CoPtN [P4/mmm] by r²SCAN -> E_form 0.55 eV per atom
CaGd3LuSi3O13 [P63] by r²SCAN -> E_form -3.53 eV per atom
ordered CsSbTe0.25SeS0.75 [P-1] by r2SCAN+rVV10 -> E_form -0.83 eV per atom
Na2SrC3 [I4/mmm] by r²SCAN -> E_form 0.09 eV per atom
Ti3Tl2B4 [P-3m1] by r²SCAN -> E_form -0.65 eV per atom
CdAs2 [I4_122] by r²SCAN -> E_form -0.15 eV per atom [measured: formation enthalpy -17.5 kJ/mol (tetragonal, 298 K)]
Ni6Ge3Sb [C2] by r²SCAN -> E_form -0.26 eV per atom
Mg2HfTi2CN4 [R-3m] by r²SCAN -> E_form -1.46 eV per atom
Li3Ba3Sm2ScO9 [Pnma] by r2SCAN+rVV10 -> E_form -3.04 eV per atom
FeIr4Ga3 [R3] by r²SCAN -> E_form -0.31 eV per atom
Ba7Ca8Cu(O2)16 [P1] by PBE0 -> E_form -1.80 eV per atom
Ag13Ta12N11 [P-6m2] by r²SCAN -> E_form -0.79 eV per atom
FeVO3 [P-1] by r2SCAN+U -> E_form -2.09 eV per atom
Rb2ZnO2 [Ibam] by r2SCAN+rVV10 -> E_form -1.47 eV per atom
CrNb14O15 [Pmmm] by r²SCAN -> E_form -2.18 eV per atom
CsSc9Te12 [Cm] by r2SCAN+rVV10 -> E_form -1.42 eV per atom
Sc2Hf10Ga4C7Br [R-3m] by r²SCAN -> E_form -0.94 eV per atom
MgBeF4 [I-4] by HSE06 -> E_form -3.49 eV per atom
Ba4SbTe2Br [I4/mmm] by r2SCAN+rVV10 -> E_form -1.96 eV per atom
1T-MnSe2 by r²SCAN -> E_form -0.68 eV per atom [measured: MnSe2 (Pa-3): formation enthalpy -40 kcal/mol, or -0.578 eV/atom]
Mg4W3TeO16 [P2] by HSE06 -> E_form -2.25 eV per atom
Sr2IrSi [Amm2] by r2SCAN+rVV10 -> E_form -0.54 eV per atom
TlV8Se14S2 [Pmm2] by r²SCAN -> E_form -0.85 eV per atom
Sr3Ir8PbGe6Si2 [P4mm] by r²SCAN -> E_form -0.63 eV per atom